Formula  Space group  Case  Theory  IP [eV]
AlSc<sub>2</sub>YN<sub>4</sub>  R3m, rhombohedral  (11-20) facet, 8.0 Å thick film  PBE  3.62
beta-InSe  -  atomically thin sheet, 2 ML  HSEsol  6.17